{"formula": "N", "sg": "Pa-3", "xc": "r²SCAN", "median optical excitation energy [eV]": 12.15}
{"formula": "FeTi2Si2", "sg": "P4/mbm", "xc": "WC", "theoretical bandgap [eV]": 0.00}